Calculated properties

crystal & symmetry & theory & result \\
\hline
ZrNiRh$_2$ & P4/mmm & DFT-r2SCAN & avg. Bader vol. (Zr) 11.8 Å3; avg. Bader vol. (Ni) 12.5 Å3; avg. Bader vol. (Rh) 16.9 Å3 \\
Nb5VW2 & I4/mmm & DFT-r2SCAN & avg. Bader vol. (Nb) 16.5 Å3; avg. Bader vol. (V) 13.7 Å3; avg. Bader vol. (W) 19.9 Å3 \\
RbNa2LiI4 & Cmcm & r2SCAN+rVV10 & avg. Bader vol. (Rb) 30.1 Å3; avg. Bader vol. (Na) 10.4 Å3; avg. Bader vol. (Li) 4.0 Å3; avg. Bader vol. (I) 57.8 Å3 \\
ordered Hf$_{0.5}$Zr$_{0.5}$S$_3$ & Pm & r2SCAN+rVV10 & avg. Bader vol. (Hf) 11.9 Å3; avg. Bader vol. (Zr) 12.1 Å3; avg. Bader vol. (S) 23.6 Å3 \\
EuCrO$_4$(OH) & P2$_1$/c & DFT-r2SCAN & avg. Bader vol. (Eu) 14.7 Å3; avg. Bader vol. (Cr) 7.1 Å3; avg. Bader vol. (O) 15.1 Å3; avg. Bader vol. (H) 2.6 Å3 \\
LaMn$_2$Al$_2$C & P4/mmm & DFT-r2SCAN & avg. Bader vol. (La) 21.9 Å3; avg. Bader vol. (Mn) 15.0 Å3; avg. Bader vol. (Al) 16.9 Å3; avg. Bader vol. (C) 12.8 Å3 \\
PdHfF6 & Fm-3m & DFT-r2SCAN & avg. Bader vol. (Pd) 15.0 Å3; avg. Bader vol. (Hf) 9.8 Å3; avg. Bader vol. (F) 16.4 Å3 \\
Ba$_6$S$_2$I$_3$Br & C2/m & r2SCAN+rVV10 & avg. Bader vol. (Ba) 30.5 Å3; avg. Bader vol. (S) 36.5 Å3; avg. Bader vol. (I) 50.1 Å3; avg. Bader vol. (Br) 37.7 Å3 \\
Cs$_2$CuSbCl$_6$ & Fm-3m & r2SCAN+rVV10 & avg. Bader vol. (Cs) 35.6 Å3; avg. Bader vol. (Cu) 11.7 Å3; avg. Bader vol. (Sb) 18.8 Å3; avg. Bader vol. (Cl) 28.8 Å3 \\
V6GaP & Pm-3 & DFT-r2SCAN & avg. Bader vol. (V) 11.4 Å3; avg. Bader vol. (Ga) 16.5 Å3; avg. Bader vol. (P) 17.5 Å3 \\
La$_3$CBr$_5$ & P-1 & r2SCAN+rVV10 & avg. Bader vol. (La) 23.0 Å3; avg. Bader vol. (C) 15.7 Å3; avg. Bader vol. (Br) 39.5 Å3 \\
Sr$_3$AgSn$_2$ & Pnma & DFT-r2SCAN & avg. Bader vol. (Sr) 23.4 Å3; avg. Bader vol. (Ag) 30.3 Å3; avg. Bader vol. (Sn) 53.0 Å3 \\
HoFeC$_2$ & Amm2 & DFT-r2SCAN & avg. Bader vol. (Ho) 14.2 Å3; avg. Bader vol. (Fe) 12.1 Å3; avg. Bader vol. (C) 11.0 Å3 \\
AgPb$_2$NpS$_5$ & Cmc2$_1$ & r2SCAN+rVV10 & avg. Bader vol. (Ag) 20.0 Å3; avg. Bader vol. (Pb) 24.6 Å3; avg. Bader vol. (Np) 18.1 Å3; avg. Bader vol. (S) 26.1 Å3 \\
C$_6$H$_4$CuN$_5$ & P-1 & r2SCAN+rVV10 & avg. Bader vol. (Cu) 14.4 Å3; avg. Bader vol. (C) 9.5 Å3; avg. Bader vol. (N) 12.2 Å3; avg. Bader vol. (H) 6.5 Å3 \\
TlCrS2 & R3m & DFT-r2SCAN & avg. Bader vol. (Tl) 26.4 Å3; avg. Bader vol. (Cr) 9.9 Å3; avg. Bader vol. (S) 23.3 Å3 \\
Zr$_2$NbSn & P4/mmm & DFT-r2SCAN & avg. Bader vol. (Zr) 17.1 Å3; avg. Bader vol. (Nb) 22.4 Å3; avg. Bader vol. (Sn) 27.1 Å3 \\
MgRhCu$_2$ & F-43m & DFT-r2SCAN & avg. Bader vol. (Mg) 5.0 Å3; avg. Bader vol. (Rh) 20.5 Å3; avg. Bader vol. (Cu) 13.7 Å3 \\
Y2Ir6B & Fm-3m & DFT-r2SCAN & avg. Bader vol. (Y) 12.0 Å3; avg. Bader vol. (Ir) 18.1 Å3; avg. Bader vol. (B) 5.6 Å3 \\
cubic HPaRh3 & Pm-3m & DFT-r2SCAN & avg. Bader vol. (Pa) 17.4 Å3; avg. Bader vol. (Rh) 15.7 Å3; avg. Bader vol. (H) 2.9 Å3 \\
Ag$_2$HP$_3$O$_9$ & P-1 & DFT-r2SCAN & avg. Bader vol. (Ag) 17.7 Å3; avg. Bader vol. (H) 1.2 Å3; avg. Bader vol. (P) 2.9 Å3; avg. Bader vol. (O) 15.2 Å3 \\
C$_{11}$H$_9$Cl$_2$N$_3$O & P-1 & r2SCAN+rVV10 & avg. Bader vol. (C) 8.8 Å3; avg. Bader vol. (H) 5.7 Å3; avg. Bader vol. (O) 17.0 Å3; avg. Bader vol. (N) 14.1 Å3; avg. Bader vol. (Cl) 27.6 Å3 \\
Mg$_2$Pd$_3$In$_3$ & P6$_3$/mcm & DFT-r2SCAN & avg. Bader vol. (Mg) 5.9 Å3; avg. Bader vol. (Pd) 24.7 Å3; avg. Bader vol. (In) 20.8 Å3 \\
PbAcO$_2$Br & I4mm & r2SCAN+rVV10 & avg. Bader vol. (Pb) 24.8 Å3; avg. Bader vol. (Ac) 23.1 Å3; avg. Bader vol. (O) 14.5 Å3; avg. Bader vol. (Br) 35.8 Å3 \\
Ba$_2$Pd$_4$In$_3$Sn & P-4m2 & DFT-r2SCAN & avg. Bader vol. (Ba) 26.7 Å3; avg. Bader vol. (Pd) 25.0 Å3; avg. Bader vol. (In) 22.6 Å3; avg. Bader vol. (Sn) 25.4 Å3 \\
ordered BaSn$_{1.5}$Ge$_{0.5}$ & Pmm2 & DFT-r2SCAN & avg. Bader vol. (Ba) 30.4 Å3; avg. Bader vol. (Sn) 37.8 Å3; avg. Bader vol. (Ge) 32.7 Å3 \\
AgScSnTe$_3$ & P2$_1$/m & r2SCAN+rVV10 & avg. Bader vol. (Ag) 19.9 Å3; avg. Bader vol. (Sc) 12.0 Å3; avg. Bader vol. (Sn) 25.0 Å3; avg. Bader vol. (Te) 36.9 Å3 \\
MgHg$_2$Te$_3$ & Cmc2$_1$ & r2SCAN+rVV10 & avg. Bader vol. (Mg) 7.7 Å3; avg. Bader vol. (Hg) 29.6 Å3; avg. Bader vol. (Te) 46.2 Å3 \\
NaAcOSe & P4/nmm & DFT-r2SCAN & avg. Bader vol. (Na) 9.7 Å3; avg. Bader vol. (Ac) 24.2 Å3; avg. Bader vol. (O) 14.7 Å3; avg. Bader vol. (Se) 42.7 Å3 \\
LaNi$_2$Sn$_2$ & P2$_1$/m & DFT-r2SCAN & avg. Bader vol. (La) 22.3 Å3; avg. Bader vol. (Ni) 16.6 Å3; avg. Bader vol. (Sn) 23.0 Å3 \\
K$_3$La(AsO$_4$)$_2$ & P2$_1$ & DFT-r2SCAN & avg. Bader vol. (K) 19.1 Å3; avg. Bader vol. (La) 18.1 Å3; avg. Bader vol. (As) 7.7 Å3; avg. Bader vol. (O) 16.5 Å3 \\
Sc2P & Pnma & DFT-r2SCAN & avg. Bader vol. (Sc) 13.7 Å3; avg. Bader vol. (P) 28.5 Å3 \\